Calculated properties

In experiments on Al4CO4 (phase not stated), the formation enthalpy is -557.8 kcal/mol (298 K, critically assessed value). r²SCAN gives Al4CO4 (P21) an E_f of -2.46 eV per atom.
r²SCAN+rVV10 gives NiB36N36 (P3m1) an E_f of -1.35 eV per atom.